Computed values

hydroxyl-covered (0001) face of alpha-Al$_2$O$_3$ with 15.3 bridged OH groups/nm², band of the Mo-F stretch of F bonded to Mo (one mode per cell) at the reacting site after the step O-MoF5* + H2O → O-MoF4(OH)* + HF (earlier: MoF6 binds at O-H and loses F as HF), in-plane cell area of 1.4 nm²
functional: GGA-PBEsol
remark: the product may have lower forms
mean bond length ⟨r⟩ of the stretching bonds: 1.851 Å

Q³ α-cristobalite SiO$_2$(101) surface (4.9 SiOH nm⁻²), band of the Si-O stretch of OH bonded to Si (mixed with the bend of OH bonded to Si; motion of the slab's own bonds; the lower in wavenumber of 2 such; one mode per cell) at the reacting site after the step Hf-O-H* + ZrCl4 → Hf-O-ZrCl3* + HCl (earlier: HfCl4 binds at O-H and loses Cl as HCl, then H2O replaces the grafted group's Cl with OH, releasing HCl (three times)), in-plane cell area of 1.6 nm²
functional: rev-vdW-DF2
remark: the product may have lower forms
mean bond length ⟨r⟩ of the stretching bonds: 1.640 Å

Ge(100)-2×1 saturated with one OH and one H per dimer (OH groups aligned on one side of the row), band of the Ge-H stretch of GeH bonded to three Ge (one mode per cell) at the reacting site after the step O-H* + Hf(NMe2)4 → O-Hf(NMe2)3* + HNMe2, in-plane cell area of 1.3 nm²
functional: rev-vdW-DF2
remark: the product may have lower forms
mean bond length ⟨r⟩ of the stretching bonds: 1.551 Å

otherwise H-covered Si(001)-2×1, band of the Ge-Si stretch of SiH3 bonded to Ge (2 modes per cell) at the reacting site after the step Si2H6(g) → SiH3* + SiH3* (at the two atoms of one dimer (bare Ge and bare Ge)), 2.4 nm² cell
functional: rev-vdW-DF2
remark: the product may have lower forms
mean bond length ⟨r⟩ of the stretching bonds: 2.388 Å